DFT results

crystal & system & functional & remark & result \\
\hline
a-TiO$_2$ (4.1 OH/nm²) & reaction Ru(cymene)(chd) → Ru(cymene)* + chd (Ru(cymene)(chd) = (1,3-cyclohexadiene)(p-cymene)ruthenium), supercell area 1.46 nm², p$_{gas}$ = 10 Pa & transition-state theory on optB88-vdW//r2SCAN+rVV10 & r2SCAN+rVV10 missed its lab check on sticking probabilities; a higher saddle may lie on the way; a lower path may exist; a spin crossing wasn't calculated; one patch of a glass that a learned potential made; the saddle covers only part of the step; with estimated vibrations & log10 of the net rate per site in s⁻¹, ignoring competing reactions (150 °C) -10.6; log10 of the net rate per site in s⁻¹, ignoring competing reactions (250 °C) -6.5; log10 of the net rate per site in s⁻¹, ignoring competing reactions (350 °C) -5.4; log10 of the net rate per site in s⁻¹, ignoring competing reactions (450 °C) -4.7 \\
bare Pt(111) & reaction Si(nPr)(OMe)3 → Si(nPr)(OMe)2* + OMe* (Si(nPr)(OMe)3 = trimethoxy(propyl)silane), 1.07 nm² cell, gas at 10 Pa & transition-state theory on r2SCAN+rVV10 & this method missed its lab check on sticking probabilities; its electronic state is in doubt; the product can fall back, so it assumes a further step that takes 1 s & log10 of the net rate per site in s⁻¹, ignoring competing reactions (150 °C) -7.9; log10 of the net rate per site in s⁻¹, ignoring competing reactions (250 °C) -8.3; log10 of the net rate per site in s⁻¹, ignoring competing reactions (350 °C) -9.6; log10 of the net rate per site in s⁻¹, ignoring competing reactions (450 °C) -10.5 \\
bare ruthenium(0001) & reaction [C4H9S]* + Ta(NMe2)5 → NMe2* + [C4H9S]Ta(NMe2)4 (Ta(NMe2)5 = pentakis(dimethylamido)tantalum) at a full inhibitor layer of butanethiol (bound by BuSH → C4H9S* + ½ H2; 5.7 per nm²), supercell area 1.57 nm², p$_{gas}$ = 10 Pa & transition-state theory on optB88-vdW//r2SCAN+rVV10 & not checked against measurements; a surface atom is drawn up, over an unknown barrier; an inhibitor lifts off the surface, over an unknown barrier; from a constrained structure, not a true saddle; the final products' energy is unknown; with estimated vibrations & log10 of the net rate per site in s⁻¹, ignoring competing reactions (150 °C) -90.9; log10 of the net rate per site in s⁻¹, ignoring competing reactions (250 °C) -74.8; log10 of the net rate per site in s⁻¹, ignoring competing reactions (350 °C) -63.7 \\
clean TiSi$_2$(001) with the C54 structure & reaction Hf(NO3)4 → HfN3O10* + NO2* (in which further bonds part too), supercell area 1.57 nm², p$_{gas}$ = 10 Pa & transition-state theory on optB88-vdW//r2SCAN+rVV10 & r2SCAN+rVV10 missed its lab check on sticking probabilities; a lower, reacted state exists; a structure isn't fully relaxed; an upper limit; includes a rearrangement of the surface; its electronic state is in doubt; no saddle was found; other bonds change too; the slab has a lower form & log10 of the net rate per site in s⁻¹, ignoring competing reactions (150 °C) 4.1; log10 of the net rate per site in s⁻¹, ignoring competing reactions (250 °C) 4.0; log10 of the net rate per site in s⁻¹, ignoring competing reactions (350 °C) 4.0; log10 of the net rate per site in s⁻¹, ignoring competing reactions (450 °C) 4.0 \\
a-SiO$_2$ (4.1 OH/nm²) & reaction GeH4 → GeH3* + H* (with the H going to the surface's O, opening one of the surface's Si-O bonds), supercell area 1.45 nm², p$_{gas}$ = 10 Pa & transition-state theory on r2SCAN+rVV10 & this method missed its lab check on sticking probabilities; one patch of a glass that a learned potential made; the product can fall back, so it assumes a further step that takes 1 s; the reference surface relaxed to a lower form; the slab has a lower form; with estimated vibrations & log10 of the net rate per site in s⁻¹, ignoring competing reactions (150 °C) -23.7; log10 of the net rate per site in s⁻¹, ignoring competing reactions (250 °C) -19.0; log10 of the net rate per site in s⁻¹, ignoring competing reactions (350 °C) -16.7; log10 of the net rate per site in s⁻¹, ignoring competing reactions (450 °C) -16.1 \\
hydroxylated m-ZrO$_2$($\bar{1}$11) surface (4.5 bridging OH/nm²) & reaction butanal → C4H7O* + H* (as an enolate), supercell area 1.33 nm², p$_{gas}$ = 10 Pa & transition-state theory on optB88-vdW//r2SCAN+rVV10 & r2SCAN+rVV10 missed its lab check on sticking probabilities; a by-product's leaving isn't counted; includes a rearrangement of the surface; the product can fall back, so it assumes a further step that takes 1 s; with estimated vibrations & log10 of the net rate per site in s⁻¹, ignoring competing reactions (150 °C) -5.4; log10 of the net rate per site in s⁻¹, ignoring competing reactions (250 °C) -7.0; log10 of the net rate per site in s⁻¹, ignoring competing reactions (350 °C) -8.3; log10 of the net rate per site in s⁻¹, ignoring competing reactions (450 °C) -9.1 \\
bare tungsten(110) & reaction Hf(NMe2)4 → Hf(NMe2)3* + NMe2* (Hf(NMe2)4 = tetrakis(dimethylamido)hafnium) at a full inhibitor layer of butanal (bound by butanal → C4H7O* + ½ H2; 4.0 per nm²), supercell area 1.48 nm², p$_{gas}$ = 10 Pa & transition-state theory on optB88-vdW//r2SCAN+rVV10 & not checked against measurements; a higher saddle may lie on the way; the inhibitors move aside, over an unknown barrier; with estimated vibrations & log10 of the net rate per site in s⁻¹, ignoring competing reactions (150 °C) -37.9; log10 of the net rate per site in s⁻¹, ignoring competing reactions (250 °C) -32.0; log10 of the net rate per site in s⁻¹, ignoring competing reactions (350 °C) -28.0 \\
amorphous Si$_2$N$_2$O slab bearing NH$_2$ (1.7 nm⁻²), OH (3.4 nm⁻²) and NH (3.4 nm⁻²) & reaction O-H* + GeH4 → O-GeH3* + H2, supercell area 1.18 nm², p$_{gas}$ = 10 Pa & transition-state theory on ωB97M-V//r2SCAN+rVV10 & r2SCAN+rVV10 missed its lab check on sticking probabilities; its edge-sharing tetrahedra may be unusually reactive; one patch of a glass that a learned potential made; the slab has a lower form & log10 of the net rate per site in s⁻¹, ignoring competing reactions (150 °C) -15.8; log10 of the net rate per site in s⁻¹, ignoring competing reactions (250 °C) -12.6; log10 of the net rate per site in s⁻¹, ignoring competing reactions (350 °C) -10.4; log10 of the net rate per site in s⁻¹, ignoring competing reactions (450 °C) -8.8 \\
OH-covered Cu$_2$O(100) (5.6 bridging OH per nm²), a model for native Cu oxide & reaction O-H* + MoCl5 → O-MoCl4* + HCl at a full inhibitor layer of ethanol (bound by EtOH + OH* → C2H5O* + H2O; 5.6 per nm²), less one molecule per cell,, supercell area 1.43 nm², p$_{gas}$ = 10 Pa & transition-state theory on optB88-vdW//r2SCAN+rVV10 & not checked against measurements; an unconfirmed saddle; the separated products may be too high; with estimated vibrations & log10 of the net rate per site in s⁻¹, ignoring competing reactions (250 °C) 4.1; log10 of the net rate per site in s⁻¹, ignoring competing reactions (400 °C) 3.8; log10 of the net rate per site in s⁻¹, ignoring competing reactions (550 °C) 3.3 \\
a-Ta$_2$O$_5$ (4.7 OH/nm²) & reaction O-H* + MoOCl4 → O-MoOCl3* + HCl, supercell area 1.27 nm², p$_{gas}$ = 10 Pa & transition-state theory on ωB97M-V//r2SCAN+rVV10 & r2SCAN+rVV10 missed its lab check on sticking probabilities; a lower path may exist; a proton moves first, over the path's highest saddle; includes a surface proton's move; one patch of a glass that a learned potential made; other bonds change too; the slab has a lower form & log10 of the net rate per site in s⁻¹, ignoring competing reactions (150 °C) 4.2; log10 of the net rate per site in s⁻¹, ignoring competing reactions (250 °C) 4.2; log10 of the net rate per site in s⁻¹, ignoring competing reactions (350 °C) 4.1; log10 of the net rate per site in s⁻¹, ignoring competing reactions (450 °C) 4.1 \\
a-HfO$_2$ (6.7 OH/nm²) & reaction O-H* + HfCp(NMe2)3 → O-Hf(C5H5)(NMe2)2* + HNMe2 (HfCp(NMe2)3 = (cyclopentadienyl)tris(dimethylamido)hafnium) at a full inhibitor layer of acetylacetone (enol) (bound by Hacac + OH* → C5H7O2* + H2O; 3.3 per nm²), supercell area 1.19 nm², p$_{gas}$ = 10 Pa & transition-state theory on ωB97M-V//r2SCAN+rVV10 & not checked against measurements; a higher saddle may lie on the way; a surface atom is drawn up, over an unknown barrier; an unconfirmed saddle; one patch of a glass that a learned potential made; with estimated vibrations & log10 of the net rate per site in s⁻¹, ignoring competing reactions (150 °C) -26.8; log10 of the net rate per site in s⁻¹, ignoring competing reactions (250 °C) -23.1; log10 of the net rate per site in s⁻¹, ignoring competing reactions (350 °C) -20.5 \\
amorphous WO$_3$ with 4.1 OH/nm² (model of the native oxide on W) & reaction [C4H12NSi]H* + Hf(NMe2)4 → [C4H12NSi]Hf(NMe2)3* + HNMe2 (Hf(NMe2)4 = tetrakis(dimethylamido)hafnium) at a full inhibitor layer of bis(dimethylamino)dimethylsilane (bound by SiMe2(NMe2)2 + 2 H* → SiC4H13N* + C2H7N; 2.0 per nm²), less one molecule per cell,, supercell area 1.46 nm², p$_{gas}$ = 10 Pa & transition-state theory on HSE06-D3(BJ)//r2SCAN+rVV10 & not checked against measurements; one patch of a glass that a learned potential made; with estimated vibrations & log10 of the net rate per site in s⁻¹, ignoring competing reactions (150 °C) -3.7; log10 of the net rate per site in s⁻¹, ignoring competing reactions (250 °C) -3.8; log10 of the net rate per site in s⁻¹, ignoring competing reactions (350 °C) -3.8 \\
amorphous Si$_3$N$_4$ film surface with NH$_2$ and NH site densities of 4.3 and 4.3 nm⁻², respectively & reaction [C2H3O2]* + Mo(NMe2)4 → NMe2* + [C2H3O2]Mo(NMe2)3 (Mo(NMe2)4 = tetrakis(dimethylamido)molybdenum) at a full inhibitor layer of acetic acid (bound by AcOH + NH2* → C2H3O2* + NH3; 4.3 per nm²), less one molecule per cell,, supercell area 1.16 nm², p$_{gas}$ = 10 Pa & transition-state theory on HSE06-D3(BJ)//r2SCAN+rVV10 & not checked against measurements; an unconfirmed saddle; its edge-sharing tetrahedra may be unusually reactive; one patch of a glass that a learned potential made; the slab has a lower form; with estimated vibrations & log10 of the net rate per site in s⁻¹, ignoring competing reactions (150 °C) -26.8; log10 of the net rate per site in s⁻¹, ignoring competing reactions (250 °C) -22.6; log10 of the net rate per site in s⁻¹, ignoring competing reactions (350 °C) -19.8 \\
bare copper(111) & reaction [C6H6N]* + HfCp2Cl2 → Cl* + [C6H6N]Hf(C5H5)2Cl (HfCp2Cl2 = dichlorobis(cyclopentadienyl)hafnium) at a full inhibitor layer of aniline (bound by aniline → C6H6N* + ½ H2; 5.4 per nm²), less one molecule per cell,, supercell area 1.48 nm², p$_{gas}$ = 10 Pa & transition-state theory on rev-vdW-DF2//r2SCAN+rVV10 & not checked against measurements; a surface atom is drawn up, over an unknown barrier; an inhibitor lifts off the surface, over an unknown barrier; an unconfirmed saddle; with estimated vibrations & log10 of the net rate per site in s⁻¹, ignoring competing reactions (150 °C) -21.3; log10 of the net rate per site in s⁻¹, ignoring competing reactions (250 °C) -17.4; log10 of the net rate per site in s⁻¹, ignoring competing reactions (350 °C) -14.8 \\
Si(110), with one H on each top Si atom & reaction Si-H* + SiHCl3 → Si-Cl* + SiH2Cl2, 1.25 nm² cell, gas at 10 Pa & transition-state theory on r2SCAN+rVV10 & this method missed its lab check on sticking probabilities & log10 of the net rate per site in s⁻¹, ignoring competing reactions (150 °C) -20.1; log10 of the net rate per site in s⁻¹, ignoring competing reactions (250 °C) -16.3; log10 of the net rate per site in s⁻¹, ignoring competing reactions (350 °C) -13.6; log10 of the net rate per site in s⁻¹, ignoring competing reactions (450 °C) -11.7 \\
bare molybdenum(110) & reaction Ru(EtCp)2 → C14H17Ru* + H* (by C-H scission; Ru(EtCp)2 = bis(ethylcyclopentadienyl)ruthenium) at a full inhibitor layer of acetylacetone (enol) (bound by Hacac → C5H7O2* + ½ H2; 3.3 per nm²), supercell area 1.54 nm², p$_{gas}$ = 10 Pa & transition-state theory on optB88-vdW//r2SCAN+rVV10 & not checked against measurements; assumes that the H is carried off; with estimated vibrations & log10 of the net rate per site in s⁻¹, ignoring competing reactions (150 °C) -21.2; log10 of the net rate per site in s⁻¹, ignoring competing reactions (250 °C) -17.4; log10 of the net rate per site in s⁻¹, ignoring competing reactions (350 °C) -14.8 \\